DFT results

Q: What does PBEsol give for Ag2AlGaO4 in C2/m?
A: The density is 6.831 g/cm³, the mean distance to the nearest neighbour is 1.990 Å, the lattice constant a is 5.082 Å, the lattice constant b is 2.934 Å, the lattice constant c is 12.27 Å and the β of the conventional cell is 90.00 °.

Q: What does SG4 give for Sn6In6P2N in C2/m?
A: The density of states within about 0.4 eV of the Fermi level is 0.410 states/eV per atom.

Task: estimate the MS2 result for HfMo3N4 (hafnium molybdenum nitride) in C2/m, No. 12.
Answer: density of states within about 0.2 eV of the Fermi level 0.338 states/eV per atom

Task: estimate the EAM (force field) result for intermetallic CoPtPdCu in F-43m, No. 216.
Answer: volume 12.7 Å³ per atom